| Compound | Symmetry | System | Functional | Remark | Result |
|---|---|---|---|---|---|
| Ca<sub>3</sub>Pd<sub>2</sub>In<sub>3</sub>Ge | P31m, no. 157 | neutral In vacancy (V<sub>In</sub>), 27 atoms per supercell | r2SCAN | - | average nearest-neighbor outward relaxation at the defect site 0.009 Å; largest host-atom relaxation distance 0.306 Å |
| CaMgZn2Al | I-4m2 | neutral Al vacancy, 25-atom cell | r2SCAN | - | average nearest-neighbor outward relaxation at the defect site 0.049 Å; largest host-atom relaxation distance 0.123 Å |
| orthorhombic NiSi | Pnma, no. 62 | neutral Si on the Ni site (Si<sub>Ni</sub>), 32 atoms per supercell | r2SCAN | - | average nearest-neighbor outward relaxation at the defect site 0.047 Å; largest host-atom relaxation distance 0.147 Å |
| ordered In<sub>0.625</sub>Al<sub>0.375</sub>As | Cm, no. 8 | neutral As vacancy (V<sub>As</sub>) (site 7 of 8), 32 atoms per supercell | r2SCAN | - | average nearest-neighbor outward relaxation at the defect site -0.188 Å; largest host-atom relaxation distance 0.684 Å |
| Cd<sub>2</sub>Zn<sub>4</sub>S<sub>3</sub>Se<sub>3</sub> | Pmm2, no. 25 | neutral Cd vacancy (V<sub>Cd</sub>) (next to 2 S and 2 Se), 24 atoms per supercell | r2SCAN | - | average nearest-neighbor outward relaxation at the defect site -0.139 Å; largest host-atom relaxation distance 0.150 Å |
| antiperovskite La<sub>3</sub>InO | - | neutral O vacancy (V<sub>O</sub>), 40 atoms per supercell | r2SCAN | - | average nearest-neighbor outward relaxation at the defect site 0.022 Å; largest host-atom relaxation distance 0.022 Å |
| SrSnS<sub>2</sub>F | P4/nmm, no. 129 | neutral S on the Sn site (S<sub>Sn</sub>), 40 atoms per supercell | r2SCAN | doubtful: the result may have an error that comes from the set-up or the analysis | average nearest-neighbor outward relaxation at the defect site -0.091 Å |
| Sn<sub>3</sub>Ge<sub>3</sub>Se<sub>5</sub>Te | P1, no. 1 | neutral Sn vacancy (V<sub>Sn</sub>) (next to 5 Se and 1 Te), 36 atoms per supercell | r2SCAN | - | average nearest-neighbor outward relaxation at the defect site 0.069 Å; largest host-atom relaxation distance 0.349 Å |
| Ca2AlGeAs | P-1 | neutral Al vacancy, 30-atom cell | r2SCAN | - | average nearest-neighbor outward relaxation at the defect site 0.081 Å; largest host-atom relaxation distance 0.454 Å |
| SrCa5Zn6 | C2/m | neutral Zn vacancy (next to 7 Ca, 1 Sr and 6 Zn), 36-atom cell | r2SCAN | - | average nearest-neighbor outward relaxation at the defect site 0.035 Å; largest host-atom relaxation distance 0.091 Å |
| HfSiC<sub>2</sub> | P-4m2, no. 115 | neutral Hf vacancy (V<sub>Hf</sub>), 32 atoms per supercell | r2SCAN | - | average nearest-neighbor outward relaxation at the defect site -0.394 Å; largest host-atom relaxation distance 1.017 Å |
| Zn3SSeTe | Pm | neutral point defect V_Se (site 1 of 2), 24-atom cell | HSE06 | - | average nearest-neighbor outward relaxation at the defect site -0.186 Å; largest host-atom relaxation distance 0.754 Å |
| SrMg<sub>2</sub>AuGa | I4mm, no. 107 | neutral Au on the Ga site (Au<sub>Ga</sub>), 25 atoms per supercell | r2SCAN | - | average nearest-neighbor outward relaxation at the defect site 0.038 Å; largest host-atom relaxation distance 0.082 Å |
| VNi<sub>7</sub> | P-6m2, no. 187 | neutral Ni vacancy (Vac<sub>Ni</sub>) (site 2 of 3), 24 atoms per supercell | r2SCAN | - | average nearest-neighbor outward relaxation at the defect site -0.032 Å; largest host-atom relaxation distance 0.067 Å |
| NaSr<sub>3</sub>Be<sub>3</sub>B<sub>3</sub>O<sub>9</sub>F<sub>4</sub> | R3m, no. 160 | neutral B vacancy (V<sub>B</sub>), 46 atoms per supercell | r2SCAN | - | average nearest-neighbor outward relaxation at the defect site -0.043 Å; largest host-atom relaxation distance 0.316 Å |
| Y<sub>5</sub>Rh<sub>2</sub>Pd | Fmmm, no. 69 | neutral Y on the Rh site (Y<sub>Rh</sub>), 32 atoms per supercell | r2SCAN | - | average nearest-neighbor outward relaxation at the defect site 0.184 Å; largest host-atom relaxation distance 0.254 Å |
| La3Y2ScTe6 | C2/m | neutral Te-on-Y antisite, 36-atom cell | r2SCAN | - | average nearest-neighbor outward relaxation at the defect site 0.221 Å; largest host-atom relaxation distance 0.627 Å |
| ZrCoZnIn | F-43m, no. 216 | neutral In vacancy (V<sub>In</sub>), 32 atoms per supercell | r2SCAN | - | average nearest-neighbor outward relaxation at the defect site -0.608 Å; largest host-atom relaxation distance 1.133 Å |
| TiNbSi4 | C2/m | neutral Si vacancy (next to 1 Nb, 4 Si and 3 Ti), 36-atom cell | r2SCAN | - | average nearest-neighbor outward relaxation at the defect site -0.011 Å; largest host-atom relaxation distance 0.143 Å |
| Hf<sub>2</sub>CrRh | P4/mmm, no. 123 | neutral Cr vacancy (V<sub>Cr</sub>), 32 atoms per supercell | r2SCAN | - | average nearest-neighbor outward relaxation at the defect site -0.073 Å; largest host-atom relaxation distance 0.081 Å |
| Y<sub>2</sub>Pt<sub>3</sub>AuAl<sub>4</sub> | P-4m2, no. 115 | neutral Al vacancy (V<sub>Al</sub>) (site 1 of 3), 30 atoms per supercell | r2SCAN | - | average nearest-neighbor outward relaxation at the defect site -0.122 Å; largest host-atom relaxation distance 0.124 Å |
| Ca<sub>3</sub>AuAl<sub>3</sub>Ge<sub>2</sub> | P31m, no. 157 | neutral Al on the Ca site (Al<sub>Ca</sub>), 27 atoms per supercell | r2SCAN | - | average nearest-neighbor outward relaxation at the defect site -0.052 Å; largest host-atom relaxation distance 0.227 Å |
| Au<sub>3</sub>Zn<sub>13</sub> | Amm2, no. 38 | neutral Zn on the Au site (Zn<sub>Au</sub>) (next to 1 Au and 11 Zn), 32 atoms per supercell | r2SCAN | - | average nearest-neighbor outward relaxation at the defect site -0.026 Å; largest host-atom relaxation distance 0.098 Å |
| MgLaSb2 | P4/nmm | neutral La vacancy, 64-atom cell | r2SCAN | - | average nearest-neighbor outward relaxation at the defect site -0.011 Å; largest host-atom relaxation distance 0.106 Å |